| Crystal | Space group | Functional | Result |
|---|---|---|---|
| Ti6Pd7Al16 | Fm-3m | r2SCAN | interband ε2 (0.5 eV) 43; interband ε2 (0.75 eV) 31; interband ε2 (1 eV) 33; interband ε2 (1.25 eV) 29; interband ε2 (1.5 eV) 27; interband ε2 (2 eV) 25 |
| Ba2LaPd4Sn3 | P-4m2 | r2SCAN | interband ε2 (3 eV) 8.1; interband ε2 (5 eV) 7.1 |
| BaCaPtGa | Amm2 | r2SCAN | interband ε2 (0.5 eV) 43; interband ε2 (0.75 eV) 36; interband ε2 (1 eV) 21; interband ε2 (1.25 eV) 14; interband ε2 (1.5 eV) 14; interband ε2 (2 eV) 14 |
| Ca3Au8Sb | R3m | r2SCAN | interband ε2 (3 eV) 9.7; interband ε2 (5 eV) 5.5 |
| Zr8C3As2N3 | P-3m1 | r2SCAN | interband ε2 (0.5 eV) 96; interband ε2 (0.75 eV) 41; interband ε2 (1 eV) 33; interband ε2 (1.25 eV) 27; interband ε2 (1.5 eV) 30; interband ε2 (2 eV) 15 |
| Zr3Rh2PdZnAl2 | Amm2 | r2SCAN | interband ε2 (3 eV) 15; interband ε2 (5 eV) 10 |
| BaMg4Si3 | P4/mmm | r2SCAN | interband ε2 (3 eV) 23; interband ε2 (5 eV) 6.3 |
| Au3Ge4 | C2/m | r2SCAN | interband ε2 (0.5 eV) 63; interband ε2 (0.75 eV) 56; interband ε2 (1 eV) 58; interband ε2 (1.25 eV) 51; interband ε2 (1.5 eV) 39; interband ε2 (2 eV) 26 |